Calculated properties

According to DFT (r2SCAN), orthorhombic V₄BC₂ (Cmcm, orthorhombic) has a bulk modulus K of 274 GPa.
According to DFT (LDA), Ti3AlC2 (P63/mmc) has a net spin moment of 0.0 μB/atom.
At the r2SCANh level, tetragonal Sr₂₄Ti₇O₃₆(CO₄) (I4̄m2, tetragonal) shows a heat of formation of -3.1 eV per atom.
At the DFT (r2SCAN) level, the (011̄5) surface plane of rhombohedral Ag₈InGa₇O₁₆ (R3̄m, rhombohedral) shows a surface energy of 1.1 J m⁻².
At the r2SCAN+U level, monoclinic Hf₂TiO₆ (C2/m, monoclinic) shows a crystal density of 8.51 g/cc and a decomposition energy (negative if stable) of 97 meV per atom.
According to r2SCAN+rVV10, GdH2Cl (R-3m) has an E_exf per unit area of 14.2 meV Å⁻².
At the DFT (r2SCAN) level, tetragonal Ba₆ZrO₈ (I4/mmm, tetragonal) shows a bulk modulus K of 85 GPa.
At the DFT (r2SCAN) level, the (101̄0) surface plane of hexagonal W₂AlC (P6₃/mmc, hexagonal) shows a vacuum work function of 4.1 eV.
According to the study of doping limits (r2SCAN, against HSE06's band edges), ScAlN2 (Pna21) has a CBM energy minus n-type Fermi-level pinning energy of -0.25 eV, a p-type pinning energy relative to the VBM of 0.60 eV and a larger of the doping-limit offsets E_C − E_lim(n) and E_lim(p) − E_V of 0.60 eV.
According to DFT (r2SCAN), rhombohedral ScIn₃S₆ (R3, rhombohedral) has a net spin moment of 0.0 μB/atom.
According to DFT (r2SCAN), orthorhombic Tb₂Rh₃Sn₅ (Cmc2₁, orthorhombic) (remark: 4f moments left out) has a net spin moment of 0.0 μB/atom.
At the DFT (r2SCAN) level, cubic CoNiGa₂ (Fm3̄m, cubic) shows a modulus of rigidity (G) of 77 GPa and a modulus of elasticity of 202 GPa.
According to r2SCANh, In31GaO48 (R3) has a cell volume per atom of 13 Å³/atom.
At the r2SCAN+rVV10 level, tetragonal AgCd₈Zn₇Sn₁₆Sb₃₂ (P4̄, tetragonal) shows a cell volume per atom of 33 Å³/atom.
At the DFT (r2SCAN) level, the (111) surface plane of tetragonal Th₂Hg (I4/mcm, tetragonal) shows a surface energy of 1.1 J m⁻².
At the r2SCAN+rVV10 level, La7Mo7O30 (R-3) (remark: the magnetic order is undecided) shows a net spin moment of 0.1 μB/atom.
According to HSEsol, trigonal Ca₇LaAg₁₆Te₁₆ (P3̄m1, trigonal) has a heat of formation of -0.8 eV per atom.
According to band alignment in G0W0 (on r2SCAN's bands), the (0001) surface plane of rhombohedral Cs₂Zr(BO₃)₂ (R3̄m, rhombohedral) has a quasiparticle ionisation energy (IE) from G_0W_0 of 4.71 eV and an EA (G0W0, most stable surface) of -1.52 eV.
According to DFT (r2SCAN), a neutral Ga-site vacancy in cubic In₃GaO₆ (Ia3̄, cubic) has a ΔM_tot per vacancy of 1 μ_B.
According to r2SCAN+rVV10, monoclinic Sr₃Ga₂P₄ (C2/c, monoclinic) has a net spin moment of 0.0 μB/atom.
At the DFT (r2SCAN) level, the (101̄0) surface plane of hexagonal Zr₆NiSb₂ (P6̄2m, hexagonal) (NSP calculation) shows a surface energy of 1.6 J m⁻².
According to DFT (r2SCAN), osmium dissolved at low concentration in orthorhombic FeCo₂B (Pnma, orthorhombic) has an enthalpy of dissolution per Os atom of 0.28 eV, a solution energy of Os at the solubility limit of 0.28 eV and a ΔV_rel(Os) of 3.4 Å^3.
According to DFT (r2SCAN), rhombohedral Bi₃O₃S (R3̄, rhombohedral) has a theoretical band gap E_g of 0.0 eV.
According to DFT (r2SCAN), NbGe (Fm-3m) has a crystal density of 7.63 g/cc, a cohesive energy (E_coh) of 5.31 eV per atom and a total DOS at the Fermi energy of 0.682 per eV per atom.
At the PET-MAD, on structures that it relaxed and DFT didn't level, the (0001) surface plane of hexagonal WRu₃ (P6₃/mmc, hexagonal) (remark: on (0001), next to W) shows a dissociative adsorption barrier of gas-phase H₂ (MLIP, on MLIP-relaxed structures) of 0.31 eV and a transition-state energy for H₂ dissociation (MLIP energies and geometries) of 0.31 eV.
According to HSE06+D3, orthorhombic AgC₄N₃ (Ima2, orthorhombic) has a heat of formation of 0.6 eV per atom.
At the a search for hops corrected in HSE06 (with a learned potential, which alone relaxed some or all structures) level, Ba2La2O5 (C2/m) (ion: O, by: vacancy, directions: 3) (remark: here with no correction for the supercell's size) shows an E_m(V_O) for 3D percolation (HSE06) of 1.79 eV.
According to hybrid DFT (HSE06), monoclinic Cs₃Bi₇Se₁₂ (Cm, monoclinic) has a theoretical lowest direct bandgap of 1.14 eV and a bandgap calculated with spin–orbit coupling (SOC) of 0.53 eV.
At the optB86b-vdW level, hexagonal W₃MoSe₈ (P6̄m2, hexagonal) shows a crystal density of 8.59 g/cc and a decomposition energy (negative if stable) of 1 meV per atom.
According to r2SCAN, against HSE06's band edges, Cr substituting for Ga in orthorhombic ZnGaAlO₄ (Imma, orthorhombic) has a depth of the donor charge transition level from the CBM of 3.43 eV and a deepest defect energy level (above the VBM or below the CBM, whichever is closer) of 1.67 eV.
According to DFT-PBEsol, hexagonal Ni₅Ge₂ (P6₃cm, hexagonal) has a crystal density of 9.14 g/cc, a decomposition energy (negative if stable) of 22 meV per atom and a total DOS at the Fermi energy of 0.63 per eV per atom.
According to r2SCAN+U, orthorhombic MgV₂O₅ (Pmmn, orthorhombic) has a net spin moment of 0.0 μB/atom.